DFT results

MnHg2F6 in P-1 / r²SCAN+U+rVV10 / formation enthalpy: -2.06 eV atom⁻¹
PdCo8 in I4/mmm, double counting: fixed, bands: r2scan, kelvin: 600 / r²SCAN+DMFT at 600 K with a fixed double counting, paramagnetic / gap in the paramagnetic DMFT spectral function: 0.0 eV / maximum single-axis long-lived local moment of the paramagnetic phase from DMFT: 0.68 μ_B / maximum root-mean-square z component of the instantaneous local moment in DMFT: 1.58 μ_B
Ca3P2(01-12) slab in R-3c / DFT (r2SCAN) / γ_surf: 0.63 J/m^2
Sc3Y6C2N6 in P-31m / r²SCAN+rVV10 / calculated density: 5.12 g/cm^3 / decomposition energy (negative if stable): 98 meV/atom / E_coh per atom: 6.42 eV atom⁻¹ / DOS(E_F): 0.05 per eV per atom
Co5Ta3B2 in P4/mbm / DFT (r2SCAN) / calculated density: 12.40 g/cm^3 / decomposition energy (negative if stable): 39 meV/atom / E_coh per atom: 6.36 eV atom⁻¹ / DOS(E_F): 0.26 per eV per atom
Sc3Y2P3 in C2/m / r²SCAN+rVV10 (remark: the magnetic order is undecided) / net spin moment: 0.04 Bohr magnetons per atom
SnSe5 in C2/m / r²SCAN+rVV10 / average volume per atom: 25.3 A^3/atom
Mn6CuGaN2 in Amm2 / DFT (r2SCAN) (remark: the magnetic order is undecided) / maximum local moment m_max: 3.29 μ_B / magnetic polarization J: 0.64 T / absolute spin polarisation at the Fermi level: 15 % / magnetic energy difference ΔE = E_other − E_FM (lowest-energy other order): -81 meV per magnetic atom
Mn3SiO8 in Immm / r²SCAN+U / net spin moment: 0.00 Bohr magnetons per atom
WV6Y in P4/nmm / DFT (r2SCAN) / calculated density: 7.51 g/cm^3 / decomposition energy (negative if stable): 147 meV/atom / E_coh per atom: 4.90 eV atom⁻¹ / DOS(E_F): 1.09 per eV per atom
V2Nb7O9 in P4/mmm / DFT (r2SCAN) / bulk modulus: 241 GPa
FeAgRbF6 in P-421m / r²SCAN+U / maximum local moment m_max: 4.00 μ_B / magnetic polarization J: 0.00 T / magnetic energy difference ΔE = E_other − E_FM (lowest-energy other order): -142 meV per magnetic atom
Nb2ScC2 in R-3m / DFT (PBEsol) / net spin moment: 0.00 Bohr magnetons per atom
Sn3O4 in C2/m / r²SCAN+rVV10 / bulk modulus: 42 GPa
Cd3IrO6 in P2/c / hybrid DFT (HSE06) / computed band gap E_g: 1.60 eV
IrMn3Si in P213 / DFT (r2SCAN) (remark: the magnetic order is undecided) / net spin moment: 0.68 Bohr magnetons per atom
YScO4 in P2/m / DFT (r2SCAN) / net spin moment: 0.00 Bohr magnetons per atom
SnMn3Nb12(100) slab in Fm-3 / DFT (r2SCAN) / γ_surf: 2.37 J/m^2
Mn23B6(110) slab in Fm-3m / DFT (r2SCAN) / γ_surf: 2.12 J/m^2
Ga8Fe4Ti in I4/mmm / DFT (r2SCAN) / maximum local moment m_max: 2.13 μ_B / magnetic polarization J: 0.40 T / absolute spin polarisation at the Fermi level: 21 %
Ge3N4 in P31c, (11-20) surface / DFT (r2SCAN) (remark: may be polar) / γ_surf: 2.07 J/m^2
Zn3CdSi4As8 in P1 / hybrid DFT (HSE06) / formation enthalpy: -0.24 eV atom⁻¹
ZnRbSb in P63/mmc / r²SCAN+rVV10 / bulk modulus: 30 GPa
VTaGe2 in R3 / DFT (r2SCAN) / calculated density: 10.06 g/cm^3 / decomposition energy (negative if stable): 85 meV/atom / E_coh per atom: 5.37 eV atom⁻¹ / DOS(E_F): 0.40 per eV per atom
Nb2SiO7 in P-1 / r²SCAN+rVV10 / net spin moment: 0.00 Bohr magnetons per atom
monazite-type CaSeO4 in P21/c / hybrid DFT (HSE06) / computed band gap E_g: 4.48 eV
MoCu2O6 in C2 / DFT (r2SCAN) / calculated density: 4.12 g/cm^3 / decomposition energy (negative if stable): 80 meV/atom / E_coh per atom: 4.58 eV atom⁻¹
AlPtMn2 in Pm / DFT (r2SCAN) / net spin moment: 0.00 Bohr magnetons per atom
Bi5SnMn2La in P4/nmm / r²SCAN+rVV10 / calculated density: 9.09 g/cm^3 / decomposition energy (negative if stable): 87 meV/atom / E_coh per atom: 3.28 eV atom⁻¹ / DOS(E_F): 0.32 per eV per atom
C11b NbSi2(110) slab in I4/mmm / DFT (r2SCAN) / γ_surf: 1.96 J/m^2
ZnCrV in P4/nmm / DFT (r2SCAN) / maximum local moment m_max: 2.76 μ_B / magnetic polarization J: 0.00 T / absolute spin polarisation at the Fermi level: 0.00 %
AlSc2FeO6 in P-6m2 / r²SCAN+U / maximum local moment m_max: 3.79 μ_B / magnetic polarization J: 0.00 T / magnetic energy difference ΔE = E_other − E_FM (lowest-energy other order): -239 meV per magnetic atom